Simulation summary

Mo2SSe2Te (space group P21/m) ((001) in-plane biaxial strain of +1.2%) was studied in r2SCAN+D3(BJ), where its distance from tellurium to the furthest atom in its first coordination sphere equals 2.726 Å and its ε⊥ (normal to the (001) plane) equals -0.801 %. Within PBEsol, MnZn3SeTe3 (space group Amm2) is found to have a distance from tellurium to the furthest atom in its first coordination sphere of 2.688 Å. Within r2SCAN+rVV10, Ge4Se3Te (space group Pm) ((001) in-plane biaxial strain of -1.2%) is found to have a distance from tellurium to the furthest atom in its first coordination sphere of 2.780 Å and an ε⊥ (normal to the (001) plane) of 0.717 %. Within rev-vdW-DF2, WMo3Te8 (space group Pmm2) ((010) in-plane biaxial strain of +1%) is found to have a distance from tellurium to the furthest atom in its first coordination sphere of 2.744 Å and an ε⊥ (normal to the (010) plane) of -0.542 %. Within PBE+D3(BJ), In3GaTe2Se2 (space group Cm) (uniaxial strain ∥ [100]: -1.5%) is found to have a distance from tellurium to the furthest atom in its first coordination sphere of 2.837 Å and a mean transverse normal strain of 0.289 %. Rb2MnTe2 (space group Ibam) (under an applied pressure of 8 GPa) was studied in PBEsol, where its distance from tellurium to the furthest atom in its first coordination sphere equals 2.617 Å and its dilatation ΔV/V equals -21.73 %. Within PBE, CdZnTe2 (space group Pmm2) (+1.5% biaxial strain in the (001) plane) is found to have a distance from tellurium to the furthest atom in its first coordination sphere of 2.857 Å and an ε⊥ (normal to the (001) plane) of -1.762 %. Within PBE+D3(BJ), Mo4S4SeTe3 (space group Cm) ((100) in-plane biaxial strain of -1.6%) is found to have a distance from tellurium to the furthest atom in its first coordination sphere of 2.711 Å and an ε⊥ (normal to the (100) plane) of 0.697 %. Within PBEsol, Cd4S2SeTe (space group Pm) (at 0.5 GPa) is found to have a distance from tellurium to the furthest atom in its first coordination sphere of 2.790 Å and a dilatation ΔV/V of -0.914 %. Pb3CdSn2Te6 (space group Amm2) was studied in PBE, where its distance from tellurium to the furthest atom in its first coordination sphere equals 3.419 Å. SnGe3SeTe3 (space group Cm) ((001) in-plane biaxial strain of -1%) was studied in PBE, where its distance from tellurium to the furthest atom in its first coordination sphere equals 3.252 Å and its ε⊥ (normal to the (001) plane) equals 0.733 %. Within PBEsol, silver aluminium telluride (space group Pm) (uniaxial strain ∥ [100]: -1.5%) is found to have a distance from tellurium to the furthest atom in its first coordination sphere of 2.825 Å and a mean transverse normal strain of 0.599 %. MoW3Te8 (space group Imm2) (uniaxial strain ∥ [001]: -1.5%) was studied in rev-vdW-DF2, where its distance from tellurium to the furthest atom in its first coordination sphere equals 2.737 Å and its mean transverse normal strain equals 0.298 %. AgGaSeTe (space group Cm) (uniaxial strain ∥ [001]: -2.4%) was studied in r²SCAN, where its distance from tellurium to the furthest atom in its first coordination sphere equals 3.256 Å. Within PBEsol, MnSeTe (space group P21/c) (uniaxial strain ∥ [001]: +2.4%) is found to have a distance from tellurium to the furthest atom in its first coordination sphere of 2.868 Å and a mean transverse normal strain of -0.290 %. Within PBE, In2TeS (space group Ima2) is found to have a distance from tellurium to the furthest atom in its first coordination sphere of 2.841 Å. Cd4SeTe3 (space group Pmm2) ((100) in-plane biaxial strain of -4.5%) was studied in r²SCAN, where its distance from tellurium to the furthest atom in its first coordination sphere equals 2.807 Å and its ε⊥ (normal to the (100) plane) equals 4.704 %. Within PBE+D3(BJ), Sn4S3Se2Te3 (space group Pm) (-2.4% uniaxial strain along [010]) is found to have a distance from tellurium to the furthest atom in its first coordination sphere of 2.947 Å and a mean transverse normal strain of 0.823 %. Within PBE, InGaTe2 (space group I222) ((001) in-plane biaxial strain of +0.8%) is found to have a distance from tellurium to the furthest atom in its first coordination sphere of 2.855 Å and an ε⊥ (normal to the (001) plane) of -0.689 %. β-silver(I) telluride ((010) in-plane biaxial strain of +1.6%) was studied in r²SCAN, where its distance from tellurium to the furthest atom in its first coordination sphere equals 3.173 Å and its ε⊥ (normal to the (010) plane) equals -1.755 %. Within r2SCAN+D3(BJ), TaIrTe4 (space group Pmn21) is found to have a distance from tellurium to the furthest atom in its first coordination sphere of 2.901 Å. MgGeTe3 (space group Pm) ((001) in-plane biaxial strain of -2.4%) was studied in rev-vdW-DF2, where its distance from tellurium to the furthest atom in its first coordination sphere equals 3.107 Å and its ε⊥ (normal to the (001) plane) equals 2.119 %. Ag4SeTe (space group Pc) (under an applied pressure of 1 GPa) was studied in r²SCAN, where its distance from tellurium to the furthest atom in its first coordination sphere equals 3.147 Å and its dilatation ΔV/V equals -1.730 %. Pb5Se2Te3 (space group C2/m) ((001) in-plane biaxial strain of +1%) was studied in PBEsol, where its distance from tellurium to the furthest atom in its first coordination sphere equals 3.268 Å and its ε⊥ (normal to the (001) plane) equals -0.603 %. Within PBE, SnGeBi4Te8 (space group C2/m) (-1.5% biaxial strain in the (001) plane) is found to have a distance from tellurium to the furthest atom in its first coordination sphere of 3.380 Å. marcasite-type RuTe2 (space group Pnnm) (+3.6% uniaxial strain along [100]) was studied in PBE, where its distance from tellurium to the furthest atom in its first coordination sphere equals 2.982 Å and its mean transverse normal strain equals -0.956 %. Within PBE+D3(BJ), Mo2TeS3 (space group Cm) (uniaxial strain ∥ [001]: +3%) is found to have a distance from tellurium to the furthest atom in its first coordination sphere of 2.724 Å and a mean transverse normal strain of -0.552 %. Within PBE+D3(BJ), Mo4S3Te5 (space group Pm) ((001) in-plane biaxial strain of +3%) is found to have a distance from tellurium to the furthest atom in its first coordination sphere of 2.799 Å and an ε⊥ (normal to the (001) plane) of -2.882 %. Within PBE, Hg2ZnTe3 (space group Imm2) (-1.5% uniaxial strain along [100]) is found to have a distance from tellurium to the furthest atom in its first coordination sphere of 2.874 Å and a mean transverse normal strain of 0.454 %. Within PBE, SnGe2Te3 (space group Cm) ((100) in-plane biaxial strain of -1%) is found to have a distance from tellurium to the furthest atom in its first coordination sphere of 3.435 Å and an ε⊥ (normal to the (100) plane) of 0.242 %. Within PBEsol, Ge2Bi2Te5 (space group Cm) ((010) in-plane biaxial strain of +2%) is found to have a distance from tellurium to the furthest atom in its first coordination sphere of 3.373 Å and an ε⊥ (normal to the (010) plane) of -0.202 %. SnGeTe2 (space group Cm) ((001) in-plane biaxial strain of +1.5%) was studied in PBEsol, where its distance from tellurium to the furthest atom in its first coordination sphere equals 3.274 Å.